{"formula": "Ti₃La₄O₁₂", "sg": "P2₁/c", "xc": "r2SCAN meta-GGA", "enthalpy of formation [eV/atom]": -3.6}
{"formula": "Ag₃CaF₆", "sg": "Cmmm", "xc": "r2SCAN meta-GGA", "enthalpy of formation [eV/atom]": -2.1}
{"formula": "Fe₂GeB₂", "sg": "Cmmm", "xc": "r2SCAN meta-GGA", "enthalpy of formation [eV/atom]": 0.1}
{"formula": "Sr₁₂GeAs₃N₄", "sg": "Im3̄", "xc": "r2SCAN meta-GGA", "enthalpy of formation [eV/atom]": -1.0}
{"formula": "Na9Ir8O24", "sg": "R-3", "xc": "r2SCAN meta-GGA", "enthalpy of formation [eV/atom]": -1.2}
{"formula": "AuInTe2", "sg": "R-3m", "xc": "r2SCAN meta-GGA", "enthalpy of formation [eV/atom]": -0.2}
{"formula": "CaAuBF₁₀", "sg": "R3̄", "xc": "r2SCAN+rVV10", "enthalpy of formation [eV/atom]": -2.4}
{"formula": "Nb₃NiF₁₈", "sg": "R32", "xc": "r2SCAN+rVV10", "enthalpy of formation [eV/atom]": -3.1}
{"formula": "thallium(I) difluorophosphate (TlPO₂F₂)", "sg": "Cmcm", "xc": "r2SCAN+rVV10", "enthalpy of formation [eV/atom]": -2.3}
{"formula": "HfSiTe₄", "sg": "Cmc2₁", "xc": "vdW-DF-cx", "enthalpy of formation [eV/atom]": -0.4}
{"formula": "HgHf2GeTe2", "sg": "P63/mmc", "xc": "r2SCAN+rVV10", "enthalpy of formation [eV/atom]": -0.7}
{"formula": "InAsS₄", "sg": "I4̄", "xc": "r2SCAN+rVV10", "enthalpy of formation [eV/atom]": -0.3}
{"formula": "InTiB", "sg": "P6̄m2", "xc": "r2SCAN meta-GGA", "enthalpy of formation [eV/atom]": -0.6}
{"formula": "Si₂C₂H", "sg": "P3m1", "xc": "r2SCAN+rVV10", "enthalpy of formation [eV/atom]": -0.3}
{"formula": "Bi₅La₃O₁₂", "sg": "I4̄3m", "xc": "r2SCAN meta-GGA", "enthalpy of formation [eV/atom]": -2.3}
{"formula": "SnAlInMgSb₄", "sg": "I4̄", "case": "spin-unpolarized", "xc": "r2SCAN+rVV10", "enthalpy of formation [eV/atom]": -0.2}
{"formula": "Fe₂Mn₃Ge₂Si", "sg": "Ibam", "xc": "r2SCAN meta-GGA", "enthalpy of formation [eV/atom]": -0.2}
{"formula": "GaScLa₂O₆", "sg": "P2₁/c", "xc": "r2SCAN meta-GGA", "enthalpy of formation [eV/atom]": -3.4}
{"formula": "rock-salt ZrC", "sg": "Fm-3m", "xc": "r2SCAN meta-GGA", "enthalpy of formation [eV/atom]": -1.0, "measured": "formation enthalpy = -48.5 kcal/mol (298 K)"}
{"formula": "Ag4Ir4O13", "sg": "F-43m", "xc": "r2SCAN meta-GGA", "enthalpy of formation [eV/atom]": -0.6}
{"formula": "NdNaO₂", "sg": "I4₁/amd", "xc": "r2SCAN meta-GGA", "enthalpy of formation [eV/atom]": -2.9}
{"formula": "Al₄Ir₄Ba", "sg": "P4/mmm", "xc": "r2SCAN+rVV10", "enthalpy of formation [eV/atom]": -0.9}
{"formula": "ZrHf₂O₆", "sg": "P4₂/mnm", "xc": "HSE06 hybrid DFT", "enthalpy of formation [eV/atom]": -3.6}
{"formula": "Ta₇BiSr₁₂O₃₂", "sg": "P1", "xc": "HSE06 hybrid DFT", "enthalpy of formation [eV/atom]": -2.9}
{"formula": "Ru₁₈Ni₆Ca₉K₂P₂₄", "sg": "Cmm2", "xc": "r2SCAN meta-GGA", "enthalpy of formation [eV/atom]": -0.9}
{"formula": "Zr₂Hf₂MgLi₆N₈", "sg": "R3̄m", "xc": "r2SCAN meta-GGA", "enthalpy of formation [eV/atom]": -1.4}
{"formula": "CuN₂H₆Br", "sg": "C2/c", "xc": "r2SCAN+rVV10", "enthalpy of formation [eV/atom]": -0.4}
{"formula": "Na5In2Ga3O10", "sg": "I-4", "xc": "r2SCAN+rVV10", "enthalpy of formation [eV/atom]": -1.9}
{"formula": "Ta₁₅RuBa₈O₄₈", "sg": "P312", "xc": "PBE0", "enthalpy of formation [eV/atom]": -3.0}
{"formula": "Li17GdTa18CO35", "sg": "Cm", "xc": "r2SCAN meta-GGA", "enthalpy of formation [eV/atom]": -2.5}
{"formula": "Zr₁₁Lu₂C₁₂", "sg": "P3̄", "xc": "r2SCAN meta-GGA", "enthalpy of formation [eV/atom]": -0.9}
{"formula": "InAlAs2", "sg": "P-4m2", "xc": "r2SCAN meta-GGA", "enthalpy of formation [eV/atom]": -0.5}